{"formula": "La2UO3Te2", "sg": "P4/nmm, no. 129", "xc": "r2SCAN", "formation energy [eV/atom]": -2.96}
{"formula": "Bi12ZrO20", "sg": "I23, no. 197", "xc": "r2SCAN", "calculated band gap [eV]": 2.72}
{"formula": "SrCaSiO4", "sg": "Pnma, no. 62", "case": "(112) surface plane", "xc": "r2SCAN", "surface energy [J/m2]": 1.04}
{"formula": "Pd5Te8", "sg": "P-3m1, no. 164", "xc": "r2SCAN+rVV10", "formation energy [eV/atom]": -0.33}
{"formula": "Ba2Nb4O7", "sg": "P4/mmm, no. 123", "xc": "r2SCAN", "surface energy of the lowest termination of the easiest face [J/m²]": 0.40, "work function of the lowest termination of the easiest face [eV]": 1.07}
{"formula": "Hf4C2O", "sg": "C2/m, no. 12", "xc": "r2SCAN", "calculated band gap [eV]": 0.00}
{"formula": "BiAlO3", "sg": "Pcca, no. 54", "xc": "r2SCAN", "remark": "with spin-orbit coupling", "energy above competing phases [meV/atom]": 51}
{"formula": "ordered Hg0.25Zn0.75S", "sg": "P63mc, no. 186", "xc": "r2SCAN+rVV10", "net magnetic moment [μB/atom]": 0.00}